First-principles data

cubic ordered Cd<sub>0.75</sub>Hg<sub>0.25</sub>Te (P-43m) by PET-OMAD-S (machine-learned potential) => longitudinal sound velocity v<sub>l</sub> (polycrystalline) 2.995 km/s, aggregate shear-wave velocity V<sub>S</sub> 1.403 km/s, elastic Debye temperature θ<sub>D</sub> 144.7 K
cubic CaB<sub>6</sub> (Pm-3m), at the lattice parameters of LaB<sub>6</sub> by PBEsol => longitudinal sound velocity v<sub>l</sub> (polycrystalline) 10.31 km/s, aggregate shear-wave velocity V<sub>S</sub> 5.817 km/s, elastic Debye temperature θ<sub>D</sub> 892.4 K; vs expt.: unstrained CaB6 (Pm-3m): Debye temperature 700 K (diffraction, x-ray)
Cd3GaN (Pm-3m) by PET-OMAD-S (machine-learned potential) => longitudinal sound velocity v<sub>l</sub> (polycrystalline) 3.537 km/s, aggregate shear-wave velocity V<sub>S</sub> 1.415 km/s, elastic Debye temperature θ<sub>D</sub> 179.8 K
cubic perovskite PbSnO<sub>3</sub> (Pm-3m) by CHGNet 0.3.0 (machine-learned potential) => longitudinal sound velocity v<sub>l</sub> (polycrystalline) 4.881 km/s, aggregate shear-wave velocity V<sub>S</sub> 2.507 km/s, elastic Debye temperature θ<sub>D</sub> 346.5 K
cubic VIr<sub>3</sub> (Pm-3m) by SevenNet-l3i5 (machine-learned potential) => longitudinal sound velocity v<sub>l</sub> (polycrystalline) 5.334 km/s, aggregate shear-wave velocity V<sub>S</sub> 2.885 km/s, elastic Debye temperature θ<sub>D</sub> 396.3 K
bcc Co by r²SCAN (remark: doubtful: the cell is unstable against strain in DFT) => longitudinal sound velocity v<sub>l</sub> (polycrystalline) 6.142 km/s, aggregate shear-wave velocity V<sub>S</sub> 3.351 km/s, elastic Debye temperature θ<sub>D</sub> 501.1 K; vs expt.: Co (P63/mmc): longitudinal speed of sound 5.73 km/s (298 K), transverse speed of sound 3000 m/s; Co (hcp, P63/mmc): Debye temperature 445 K
wurtzite GeC (P63mc), started as wurtzite by r²SCAN => longitudinal sound velocity v<sub>l</sub> (polycrystalline) 8.322 km/s, aggregate shear-wave velocity V<sub>S</sub> 5.271 km/s, elastic Debye temperature θ<sub>D</sub> 756.1 K
cubic RuCuAl (F-43m) by PET-OMat-S (machine-learned potential) => longitudinal sound velocity v<sub>l</sub> (polycrystalline) 4.827 km/s, aggregate shear-wave velocity V<sub>S</sub> 1.208 km/s, elastic Debye temperature θ<sub>D</sub> 165.8 K
cubic Al<sub>3</sub>Te<sub>4</sub> (Fd-3m) by PET-MAD-S 1.6 (machine-learned potential) => longitudinal sound velocity v<sub>l</sub> (polycrystalline) 4.124 km/s, aggregate shear-wave velocity V<sub>S</sub> 2.163 km/s, elastic Debye temperature θ<sub>D</sub> 236.4 K
cubic SnOS (P2<sub>1</sub>3) by PBE (remark: doubtful) => longitudinal sound velocity v<sub>l</sub> (polycrystalline) 4.357 km/s, aggregate shear-wave velocity V<sub>S</sub> 1.454 km/s, elastic Debye temperature θ<sub>D</sub> 192.4 K
orthorhombic GeSi<sub>11</sub> (Pmm2) by r²SCAN => longitudinal sound velocity v<sub>l</sub> (polycrystalline) 8.449 km/s, aggregate shear-wave velocity V<sub>S</sub> 5.106 km/s, elastic Debye temperature θ<sub>D</sub> 614.7 K
NaCl-type LuN by PBEsol => longitudinal sound velocity v<sub>l</sub> (polycrystalline) 5.782 km/s, aggregate shear-wave velocity V<sub>S</sub> 3.594 km/s, elastic Debye temperature θ<sub>D</sub> 502.1 K
3C-SiC (F-43m) by PBE+D3 => longitudinal sound velocity v<sub>l</sub> (polycrystalline) 12.20 km/s, aggregate shear-wave velocity V<sub>S</sub> 7.791 km/s, elastic Debye temperature θ<sub>D</sub> 1169 K; vs expt.: longitudinal speed of sound 11.2 km/s (cubic), Debye temperature 1200 K (3C, 300 K); SiC (phase not stated): transverse speed of sound 7.3 km/s
B2 MgAg (Pm-3m) by PET-MAD-S 1.6 (machine-learned potential) => longitudinal sound velocity v<sub>l</sub> (polycrystalline) 4.117 km/s, aggregate shear-wave velocity V<sub>S</sub> 2.168 km/s, elastic Debye temperature θ<sub>D</sub> 275.6 K
half-Heusler NbRuSb (F-43m) by LDA+SOC => longitudinal sound velocity v<sub>l</sub> (polycrystalline) 5.587 km/s, aggregate shear-wave velocity V<sub>S</sub> 2.788 km/s, elastic Debye temperature θ<sub>D</sub> 350.4 K
CsScF4 (I-4m2, no. 119), in the CsGaF4 lattice by PBEsol (remark: doubtful) => longitudinal sound velocity v<sub>l</sub> (polycrystalline) 3.208 km/s, aggregate shear-wave velocity V<sub>S</sub> 1.624 km/s, elastic Debye temperature θ<sub>D</sub> 200.8 K